Simulation summary

With DFT (PBEsol), we obtain for a β-AlNaO<sub>2</sub>(010) slab (3.5 Å thick film) an ionization energy of 5.36 eV.
Calculations on a 2D sheet of ordered GaTe<sub>0.5</sub>Se<sub>0.5</sub> with PBEsol+SOC (remark: doubtful) yield an ionization energy of 4.89 eV.
With DFT (PBE), we obtain for a tetragonal ordered Sn<sub>0.5</sub>Ge<sub>0.5</sub>O<sub>2</sub>(110) slab in #109 (4.7 Å thick film) an ionization energy of 8.17 eV.
With HSE03, we obtain for a trigonal GeSi<sub>2</sub>(11-20) slab in #156 (7.8 Å slab, dangling bonds saturated with H) an ionization energy of 4.98 eV.
Calculations on a rutile HfO<sub>2</sub>(100) slab (9.6 Å thick film) with HSE06@PBE yield an ionization energy of 8.95 eV.
Calculations on the (010) surface of Ga3P2As in Imm2 (11.7 Å film) with HSE06@PBE yield an ionization energy of 5.51 eV.
With DFT (r2SCAN), we obtain for a wurtzite SeZn(11-20) slab (6.0 Å thick film) an ionization energy of 6.18 eV. Experiment gives SeZn (F-43m) an ionisation energy of 6.82 eV (vacuum-cleaved surface).
With PBE+D3, we obtain for a cubic AsB(110) slab (15.3 Å thick film) an ionization energy of 5.08 eV.
With DFT-LDA, we obtain for a tetragonal ordered Sn<sub>0.5</sub>Si<sub>0.5</sub>O<sub>2</sub>(100) slab in #113 (9.1 Å thick film) an ionization energy of 8.11 eV.
With MS2, we obtain for a trigonal As<sub>2</sub>In<sub>3</sub>Sb(11-20) slab in #156 (6.6 Å thick film) an ionization energy of 4.92 eV.
With DFT (PBEsol), we obtain for a tetragonal ordered Ge<sub>0.5</sub>Si<sub>0.5</sub>O<sub>2</sub>(110) slab in #109 (6.5 Å thick film) an ionization energy of 8.49 eV.
Calculations on an ilmenite-type NaNbO<sub>3</sub>(10-11) slab (17.7 Å thick film) with DFT (PBE) yield an ionization energy of 6.20 eV.